## CH3CHI* on Ru(0001) at an acac precoverage of 2.5 nm⁻², 1.59 nm² cell, acac: acetylacetonate
RPBE//rev-vdW-DF2 results
remark: the same calculation in rev-vdW-DF2 missed its lab check on clean surfaces; the clean surface's cell may differ in width
ΔΔE_ads vs. clean surface (positive = weaker binding): -0.53 eV

## atomic H on Rh (111) pre-dosed with MeCp at 1.9 nm⁻², surface cell area 1.57 nm²
r2SCAN+rVV10//rev-vdW-DF2 results
remark: the same calculation in rev-vdW-DF2 missed its lab check on clean surfaces; the slab's lower magnetic state isn't used; the clean surface's cell may differ in width
ΔΔE_ads vs. clean surface (positive = weaker binding): 0.03 eV

## O(ads) on Mo(321) precovered with acac (C5H7O2) at 1.8 ligands/nm², 1.67 nm² cell, acac: acetylacetonate
r2SCAN+rVV10//rev-vdW-DF2 results
remark: the same calculation in rev-vdW-DF2 missed its lab check on clean surfaces; the layer has a lower arrangement that the search missed; the clean surface's cell may differ in width
ΔΔE_ads vs. clean surface (positive = weaker binding): -0.08 eV

## CO2 adsorbed on the Ir(211) surface precovered with 9.1 × 10^14 O atoms/cm², surface cell area 1.09 nm²
r2SCAN+rVV10//rev-vdW-DF2 results
remark: the same calculation in rev-vdW-DF2 missed its lab check on clean surfaces; the layer has a lower arrangement that the search missed; the search may have missed a lower arrangement of the layer; it binds differently on the clean surface
ΔΔE_ads vs. clean surface (positive = weaker binding): 0.39 eV

## Co(EtCp)2 adsorbed on Si-terminated CoSi2(111) precovered with 16.1 Si per nm², surface cell area 1.49 nm²
RPBE//rev-vdW-DF2 results
remark: the same calculation in rev-vdW-DF2 missed its lab check on clean surfaces; includes a transfer of charge that depends on the cell, and is probably overstated; it binds differently on the clean surface
ΔΔE_ads vs. clean surface (positive = weaker binding): 0.18 eV

## SiH2I adsorbed on Co/Si-terminated CoSi(100) precovered with 0.6 iPr-dad per nm², 1.56 nm² cell, iPr-dad: 1,4-diisopropyl-1,4-diazabutadiene
RPBE//rev-vdW-DF2 results
remark: the same calculation in rev-vdW-DF2 missed its lab check on clean surfaces; the clean surface's cell may differ in width
ΔΔE_ads vs. clean surface (positive = weaker binding): 0.08 eV

## Al(CH3CH(CH2)CH3)3 adsorbed on Al-terminated RuAl(100) precovered with 1.9 (EtCp) per nm², surface cell area 1.61 nm²
rev-vdW-DF2 results
remark: this method missed its lab check on clean surfaces; the layer rearranges into a lower form than its reference; it binds differently on the clean surface
ΔΔE_ads vs. clean surface (positive = weaker binding): 0.75 eV

## SiH3SiH2SiH2 adsorbed on Si-terminated IrSi(011) (b < a < c) precovered with 7.6 Si nm⁻², surface cell area 1.57 nm²
optB88-vdW//rev-vdW-DF2 results
remark: the same calculation in rev-vdW-DF2 missed its lab check on clean surfaces; an adsorbate has partly split; an adsorbed state may be short-lived
ΔΔE_ads vs. clean surface (positive = weaker binding): 1.03 eV